Computed values

PBEsol gives the orthorhombic Al4PtCa(110) surface in #63 (4.0 Å slab) (remark: doubtful) an electronic density of states near the Fermi level (within about 0.2 eV) of 0.587 states/eV per atom.
MS-B86bl predicts that the (11-20) surface of W2MoCrN4 in P-6m2 (7.0 Å film) has an electronic density of states near the Fermi level (within about 0.2 eV) of 0.516 states/eV per atom.
LDA gives the orthorhombic ZnNi2ScY(010) surface in #44 (10.4 Å slab) an electronic density of states near the Fermi level (within about 0.2 eV) of 0.903 states/eV per atom.
vdW-DF-cx predicts that rock-salt GaTe in Fm-3m has an electronic density of states near the Fermi level (within about 0.2 eV) of 0.421 states/eV per atom and an average band velocity magnitude at EF of 10.88 10⁵ m/s.
r2SCAN gives cubic MoW in #227 (remark: doubtful) an electronic density of states near the Fermi level (within about 0.2 eV) of 0.455 states/eV per atom and an average band velocity magnitude at EF of 5.510 10⁵ m/s.
HSE12s predicts that the (001) surface of TaVSi in Pnma (15.7 Å film) has an electronic density of states near the Fermi level (within about 0.2 eV) of 0.451 states/eV per atom.
optB88-vdW gives the trigonal Cu2YLiP2(10-10) surface in #164 (3.4 Å slab) an electronic density of states near the Fermi level (within about 0.2 eV) of 0.285 states/eV per atom.
HSE06 predicts that the rhombohedral Bi2PtSe(11-20) surface in #166 (7.9 Å slab) has an electronic density of states near the Fermi level (within about 0.2 eV) of 0.456 states/eV per atom.
r2SCAN predicts that trigonal HgLiRbF6 in #149 has an electronic density of states near the Fermi level (within about 0.2 eV) of 1.113 states/eV per atom.
r2SCAN+rVV10 gives the orthorhombic Ni2La3Si3(110) surface in #63 (7.6 Å slab) an electronic density of states near the Fermi level (within about 0.2 eV) of 0.732 states/eV per atom.
r2SCAN+SOC predicts that the orthorhombic Ru6TaHf5(001) surface in #71 (6.8 Å slab) has an electronic density of states near the Fermi level (within about 0.2 eV) of 0.616 states/eV per atom.
r2SCAN+SOC predicts that the tetragonal Rh2Ru(001) surface in #139 (5.7 Å slab) has an electronic density of states near the Fermi level (within about 0.2 eV) of 1.253 states/eV per atom.
r2SCAN gives the orthorhombic VZr2CN2(010) surface in #44 (4.5 Å slab) an electronic density of states near the Fermi level (within about 0.2 eV) of 0.549 states/eV per atom.
r2SCAN gives a (101)-cut slab of Ti2La3N6 (about 8 Å thick, orientation given in the ordered crystal's axes, with zirconium in place of the outermost titanium) an electronic density of states near the Fermi level (within about 0.2 eV) of 0.343 states/eV per atom.
r2SCAN predicts that the (110) surface of Y5RuCu4 in P4/mmm (7.2 Å film) has an electronic density of states near the Fermi level (within about 0.2 eV) of 0.770 states/eV per atom.
SCAN+rVV10 gives the (100) surface of Ta3Mo in Pmma (9.2 Å film) an electronic density of states near the Fermi level (within about 0.2 eV) of 1.036 states/eV per atom.